DFT results

- Si(111), with one OH on each top Si atom, reaction O-H* + SiMe3(NMe2) → O-SiMe3* + HNMe2 (first ligand exchange), 1.15 nm² supercell: HSE06-D3(BJ)//r2SCAN+rVV10 (remark: r2SCAN+rVV10 missed its lab check on barriers) forward reaction barrier from the adsorbed state 0.54 eV, ETS − E(separated reactants) -0.21 eV, reverse barrier from the adsorbed products 1.12 eV, ΔE‡_overall, largest rise from any state to a subsequent one, desorption step included 0.54 eV